Computed values

α-cristobalite SiO2(101) slab bearing 4.9 single silanols (≡Si-OH) per square nanometer of surface, band of the O-H stretch of OH bonded to Hf (the 3rd highest in wavenumber of 3 such; one mode per cell) at the reacting site before the step Hf-O-H* + GaMe3 → Hf-O-GaMe2* + CH4 (earlier: HfCl4 binds at O-H and loses Cl as HCl, then H2O replaces the grafted group's Cl with OH, releasing HCl (three times)), lateral cell size 1.6 nm² / r²SCAN+rVV10 (remark: not checked against measurements) / IR intensity per cell with the field normal to the surface: 19 km/mol